Simulation summary

## Ni2CaP2O8 (R-3, #148), neutral O vacancy defect (1-fold site), 52-atom simulation cell
HSE results
calculated max. energy gap near EF: 3.679 eV
calculated ε(lowest unoccupied) − ε(highest occupied): 3.679 eV
net magnetic moment of the simulation cell (spin only): 0.000 μ_B
maximum spin magnetic moment on a single atom: 1.760 μ_B

## BaRh3Ge2 (Imma), neutral Rh vacancy (site 1 of 2), 36-atom cell
HSE results
DOS within ~0.4 eV of EF: 0.291 states/eV per atom

## Mo4TaS10 (Cm, #8), 2D form, 1 ML
HSE06+D3(BJ) results
DOS within ~0.2 eV of EF: 0.138 states/eV per atom

## ordered Cd0.8Hg0.2Se0.4Te0.6 (R3m, #160), (010) facet, 9.0 Å thick layer
SG4 results
remark: doubtful: it includes the strain energy of another functional's geometry
surface energy: 0.2 J m-2

## Te (Pm-3m, #221)
r²SCAN results
lattice parameter a: 3.191 Å
ρ_calc: 6.524 g/cm³
mean distance to the closest neighbouring atom: 3.191 Å
shortest interatomic distance: 3.191 Å
observed: Te (hexagonal-rhombohedral, metallic, P3121): density = 6.24 g/cm³

## CuAu8Ge2 (C2/m, #12), (010) facet, 16.0 Å thick layer
GGA-PBEsol results
surface energy: 1.0 J m-2

## NiCo (P-6m2, #187)
PET-OMat-S (machine-learned potential) results
formation enthalpy: 0.0 eV atom⁻¹

## Al2La2Se, (11-20)-oriented film, about 9 Å thick, orientation given in the ordered crystal's axes, with yttrium in place of the outermost lanthanum
r²SCAN results
DOS within ~0.2 eV of EF: 0.585 states/eV per atom